Within DFT-r2SCAN, IrMn2Ba3O9 (R-3m, No. 166) is found to have a NN Mn–O separation of 1.92 Å, a NN Ir–O separation of 2.00 Å and a NN Ba–O separation of 2.83 Å.

The (001) surface of Bi2FeO6 (P42/mnm) (ending in half a plane of FeO2 over BiO2) was studied in DFT-r2SCAN, where its site-projected magnetic moment of the outermost Fe atoms equals 0.86 Bohr magnetons.

Within r2SCAN with HSE06 band edges, N_Se in ordered Al2CSe0.5S0.5 (I-4, No. 82) (at the allowed chemical potentials that minimize its formation energy) (remark: further charges may be stable) is found to have an E_f(q = 0, E_F = E_VBM) of 3.28 eV and an E_f(q = -1, E_F = E_VBM) of 3.70 eV.

Within r2SCAN with HSE06 band edges, F_Se in ZnMg2Se2S (Cmc21, No. 36) (at the allowed chemical potentials that minimize its formation energy) is found to have an E_f(q = +1, E_F = E_VBM) of -0.57 eV, an E_f(q = 0, E_F = E_VBM) of 2.09 eV and an E_f(q = -1, E_F = E_VBM) of 5.05 eV.

Within DFT-HSE06, a (001)-oriented surface of α-nickel molybdate (terminated by 2 O, with Ni, 2 O (out of 3 O) and 2 Mo beneath, from the bulk band edges) is found to have an electron affinity of 4.10 eV.

Within DFT-r2SCAN, the (0001) surface of CaCd2P2 (P-3m1) (ending in Cd over P) is found to have an outward shift δz of outer Cd atoms with respect to mid-slab of -0.21 Å.

A (001)-oriented surface of VTa2F12 (P-1, No. 2) (F-terminated, with F, F and Ta beneath, from the bulk band edges) was studied in DFT-HSE06, where its electron affinity equals 3.63 eV.

Within DFT-r2SCAN, the (010) surface of CuCdAlS3 (Cm) (ending in CuCdAlS3 over CuCdAlS3) is found to have an outward shift δz of outer Cd atoms with respect to mid-slab of -0.35 Å, an outward shift δz of outer Cu atoms with respect to mid-slab of -0.56 Å and an outward shift δz of outer Al atoms with respect to mid-slab of -0.53 Å.

F_O in C15H13ClN2O2S (P-1, No. 2) (2i site, fractional coordinates 0.43, 0.43, 0.11, in equilibrium with the competing phases the host would decompose into) was studied in r2SCAN+rVV10 with HSE06 band edges, where its E_f(q = +1, E_F = E_VBM) equals 1.18 eV, its E_f(q = 0, E_F = E_VBM) equals 2.13 eV and its E_f(q = -1, E_F = E_VBM) equals 5.14 eV.

Within r2SCAN+rVV10, a (110)-oriented surface of BiLa3Se6 (Cmc21, No. 36) (Se-terminated, with La beneath, from the bulk band edges) is found to have an IP of 5.46 eV.

The (100) surface of In3SbS6 (P21/m) (ending in 2 S over In, from the bulk band edges) was studied in r2SCAN+rVV10, where its IP equals 5.70 eV.

ZrNI (zirconium nitride iodide) (R-3m, No. 166) was studied in r2SCAN+rVV10, where its electron affinity (EA) of a single layer equals 4.43 eV, its layer thickness between outermost atomic planes equals 6.95 Å, its lattice strain on going from bulk to free-standing monolayer equals 0.0 %, its stacking period per layer in the parent crystal equals 10.52 Å and its shortest interlayer contact equals 4.17 Å.

Within DFT-r2SCAN, a (110)-oriented surface of Al21Pt8 (I41/a, No. 88) (Al-terminated, with Al, Al and PtAl beneath and, on the other side, Al-terminated, with Al and PtAl beneath) is found to have a mean specific surface energy of 1.51 J m⁻² and an average of the principal surface stresses (mean of both faces, tension positive) of 1.1 N/m.

S_O in beta-beryllium oxide was studied in r2SCAN with HSE06 band edges, where its (3+/+) thermodynamic transition level above the valence band edge equals 0.86 eV, its (3+/+) thermodynamic transition level below the conduction band edge equals 8.28 eV, its (+/0) thermodynamic transition level above the valence band edge equals 1.83 eV and its (+/0) thermodynamic transition level below the conduction band edge equals 7.31 eV.

Within DD-RSH-CAM, H_i in BaB2Se6 (Cmce, No. 64) is found to have a (+/-) thermodynamic transition level above the valence band edge of 1.23 eV and a (+/-) thermodynamic transition level below the conduction band edge of 1.98 eV.

As measured, Ta (Im-3m) has a mean surface energy of 2.5 J/m² (solid-vapor, at the melting point). A (110)-oriented surface of Ta (tantalum) (P-421m, No. 113) (terminated by 2 Ta, with 2 Ta and 4 Ta beneath) was studied in DFT-r2SCAN, where its γ_surf equals 2.77 J m⁻².